Calculated properties

Task: estimate the DFT (r2SCAN) result for ordered Ga$_{0.25}$Al$_{0.75}$ in Pmmm, no. 47.
Answer: plasma energy 11.95 eV, v$_F$,rms 15.2 ×10⁵ m/s, interconnect figure of merit ρλ 5.48 ×10⁻¹⁶ Ω m², lowest plasma frequency ω$_p$ 11.59 eV, largest principal plasma frequency 12.13 eV and electrical resistivity times electron mean free path (ρ·λ) for transport along the best axis 5.31 ×10⁻¹⁶ Ω m²

Task: estimate the DFT (r2SCAN) result for Ti$_5$In$_2$Al in I4/mmm, no. 139.
Answer: plasma energy 2.18 eV, v$_F$,rms 1.88 ×10⁵ m/s, interconnect figure of merit ρλ 22.3 ×10⁻¹⁶ Ω m², lowest plasma frequency ω$_p$ 1.30 eV, largest principal plasma frequency 2.50 eV and electrical resistivity times electron mean free path (ρ·λ) for transport along the best axis 17.7 ×10⁻¹⁶ Ω m²